Calculations on MnTe (space group P63/m) with PBEsol yield an E$_{form}$ of -0.12 eV/atom. Experiment gives MnTe (hexagonal, P63/mmc) a formation enthalpy of -109.2 kJ/mol (298 K).